Simulation summary

According to r²SCAN shifted to the HSE06 gap, SrLaTcN4 (strontium lanthanum technetium nitride) (P21/m, no. 11) has a refractive index approximately perpendicular to (001) at a wavelength of 589 nm of 2.58, a refractive index n_b at 589 nm of 2.60 and a refractive index at 589 nm for light polarized at 5° to a of 2.76.

According to r²SCAN+U shifted to the HSE06 gap, CsCeBr4 (Cmcm) has a refractive index n_a at 589 nm of 1.63, a refractive index n_b at 589 nm of 1.64 and a refractive index for 589 nm light polarised parallel to the c-axis of 1.65.

According to r²SCAN+U shifted to the HSE06 gap, VO2 (Pnma) has a refractive index n_a at 589 nm of 2.34, a refractive index n_b at 589 nm of 2.07 and a refractive index for 589 nm light polarised parallel to the c-axis of 2.48. In experiments on VO2 (P21/c), the refractive index is 2.51 (at 630 nm) and the refractive index is 2.76 (at 3400 nm).

According to r²SCAN+rVV10 shifted to the HSE06 gap, C3H7Br2NO2Pb (P21/c) has a RI (λ = 589 nm, ⊥ ab plane) of 1.93, a refractive index n_b at 589 nm of 1.96 and a refractive index n_a at 589 nm of 2.15.

According to r²SCAN shifted to the HSE06 gap, NpKGeO5 (C2/c, no. 15) has a refractive index for 589 nm light polarised at an angle of 40° to the b-axis of 1.87, a refractive index at 589 nm for light polarized at 43° to a of 1.88 and a refractive index (589 nm, 9° from c) of 1.95.

According to r²SCAN shifted to the HSE06 gap, KPH2S2 (C2/c, no. 15) has a refractive index (589 nm, 42° from c) of 1.70, a refractive index n_b at 589 nm of 1.78 and a refractive index at 589 nm for light polarized at 14° to a of 1.98.

At the r²SCAN+rVV10 shifted to the HSE06 gap level, Ag2PbMgCl6 (silver lead magnesium chloride) (R3, no. 146) shows a n_o(589 nm) of 1.98 and a refractive index for 589 nm light polarised parallel to the c-axis of 1.95.

According to r²SCAN shifted to the HSE06 gap, neodymium orthophosphate (NdPO4) (P6222, no. 180) has a n_o(589 nm) of 1.64 and a refractive index for 589 nm light polarised parallel to the c-axis of 1.71. As measured, NdPO4 (monazite, P21/c) has a refractive index of 1.795 (at 589 nm, middle principal value, natural mineral).

According to r²SCAN shifted to the HSE06 gap, Eu7Cl2F12 (P-6, no. 174) has a n_o(589 nm) of 1.76 and a refractive index for 589 nm light polarised parallel to the c-axis of 1.77.

At the r²SCAN shifted to the HSE06 gap level, Ca6RuN5 (calcium ruthenium nitride) (Cmcm, no. 63) shows a refractive index n_a at 589 nm of 2.44, a refractive index n_b at 589 nm of 2.47 and a refractive index for 589 nm light polarised parallel to the c-axis of 2.45.

At the r²SCAN+rVV10 shifted to the HSE06 gap level, Cs2AuBr5 (cesium gold bromide) (I4mm, no. 107) shows a n_o(589 nm) of 2.10 and a refractive index for 589 nm light polarised parallel to the c-axis of 2.02.

According to r²SCAN+rVV10 shifted to the HSE06 gap, C18H18O6Zn (C2, no. 5) has a refractive index at 589 nm for light polarized at 11° to a of 1.87, a refractive index (589 nm, 22° from c) of 1.90 and a refractive index n_b at 589 nm of 1.98.

According to r²SCAN+rVV10 shifted to the HSE06 gap, Tl2Ca3F8 (thallium calcium fluoride) (C2/m, no. 12) has a n(589 nm) nearly ⊥ bc of 1.58, a refractive index (589 nm, 5° from c) of 1.59 and a refractive index n_b at 589 nm of 1.60.

At the r²SCAN shifted to the HSE06 gap level, Ca2BiO2(AsO4) (Cmc21) shows a refractive index n_a at 589 nm of 1.93, a refractive index n_b at 589 nm of 1.89 and a refractive index for 589 nm light polarised parallel to the c-axis of 1.98.

At the r²SCAN shifted to the HSE06 gap level, BaAg2Ta2O7 (barium silver tantalum oxide) (I4/mmm, no. 139) shows a n_o(589 nm) of 2.20 and a refractive index for 589 nm light polarised parallel to the c-axis of 2.31.

According to r²SCAN+rVV10 shifted to the HSE06 gap, RhKH2Cl8 (P-1, no. 2) has a refractive index at 589 nm for light polarized at 34° to a of 0.56, a refractive index (589 nm, 40° from c) of 1.31 and a refractive index for 589 nm light polarised at an angle of 51° to the b-axis of 1.61.

At the r²SCAN+U shifted to the HSE06 gap level, NiGaAlO4 (nickel gallium aluminum oxide) (Imma, no. 74) shows a refractive index n_a at 589 nm of 1.90, a refractive index n_b at 589 nm of 1.89 and a refractive index for 589 nm light polarised parallel to the c-axis of 1.89.

At the r²SCAN shifted to the HSE06 gap level, Pr2RhNpO8 (praseodymium rhodium neptunium oxide) (P-1, no. 2) shows a refractive index at 589 nm for light polarized at 32° to a of 1.93, a refractive index for 589 nm light polarised at an angle of 48° to the b-axis of 2.21 and a refractive index (589 nm, 8° from c) of 2.55.

At the r²SCAN+rVV10 shifted to the HSE06 gap level, C14H12N2O (P-1, no. 2) shows a refractive index at 589 nm for light polarized at 11° to a of 1.56, a refractive index for 589 nm light polarised at an angle of 28° to the b-axis of 2.00 and a refractive index (589 nm, 31° from c) of 2.17.

At the r²SCAN shifted to the HSE06 gap level, MgH2F6 (C2/c) shows a refractive index (589 nm, 16° from c) of 1.28, a refractive index n_b at 589 nm of 1.35 and a refractive index at 589 nm for light polarized at 33° to a of 1.42.

At the r²SCAN+U shifted to the HSE06 gap level, Ba3SrMo2O9 (P-3m1) shows a n_o(589 nm) of 2.14 and a refractive index for 589 nm light polarised parallel to the c-axis of 2.30.

According to r²SCAN shifted to the HSE06 gap, CaZr(PO4)2 (C2/m) has a refractive index n_b at 589 nm of 1.69, a refractive index (589 nm, 39° from c) of 1.72 and a refractive index at 589 nm for light polarized at 39° to a of 1.74.

According to r²SCAN+rVV10 shifted to the HSE06 gap, Rb2VSeS2 (C2/m) has a refractive index n_b at 589 nm of 2.05, a refractive index n_a at 589 nm of 2.33 and a RI (λ = 589 nm, ⊥ ab plane) of 2.58.

At the r²SCAN+rVV10 shifted to the HSE06 gap level, CuNpCl6 (copper neptunium chloride) (C2/m, no. 12) shows a refractive index n_b at 589 nm of 2.00, a refractive index at 589 nm for light polarized at 33° to a of 2.03 and a refractive index (589 nm, 54° from c) of 2.34.

At the r²SCAN+U shifted to the HSE06 gap level, NaTlWF6 (sodium thallium tungsten fluoride) (P-31c, no. 163) shows a n_o(589 nm) of 1.60 and a refractive index for 589 nm light polarised parallel to the c-axis of 1.61.

According to r²SCAN+U shifted to the HSE06 gap, KTP-type potassium vanadyl phosphate has a refractive index n_a at 589 nm of 1.82, a refractive index n_b at 589 nm of 1.81 and a refractive index for 589 nm light polarised parallel to the c-axis of 1.91.

According to r²SCAN+rVV10 shifted to the HSE06 gap, C5H3CdN5O2 (P21/c, no. 14) has a refractive index (589 nm, 12° from c) of 1.67, a refractive index at 589 nm for light polarized at 21° to a of 1.95 and a refractive index n_b at 589 nm of 1.98.

According to r²SCAN shifted to the HSE06 gap, Ti2PdPtGe2 (Pm) has a refractive index at 589 nm for light polarized at 3° to a of 6.45, a refractive index n_b at 589 nm of 6.46 and a refractive index approximately perpendicular to (001) at a wavelength of 589 nm of 6.49.

According to r²SCAN shifted to the HSE06 gap+SOC, Na2UN3 (sodium uranium nitride) (C2/m, no. 12) has a refractive index n_b at 589 nm of 1.17, a refractive index (589 nm, 49° from c) of 2.44 and a refractive index at 589 nm for light polarized at 33° to a of 3.05.

According to r²SCAN+U+rVV10 shifted to the HSE06 gap, FeC4O4·2H2O (R-3, no. 148) has a n_o(589 nm) of 1.82 and a refractive index for 589 nm light polarised parallel to the c-axis of 1.80.

According to r²SCAN shifted to the HSE06 gap+SOC, Sr4BiAsO (I4mm) has a n_o(589 nm) of 3.20 and a refractive index for 589 nm light polarised parallel to the c-axis of 3.22.

At the r²SCAN+U+rVV10 shifted to the HSE06 gap level, CoHF3 (P21/c) shows a refractive index (589 nm, 36° from c) of 1.47, a refractive index n_b at 589 nm of 1.49 and a refractive index at 589 nm for light polarized at 35° to a of 1.50.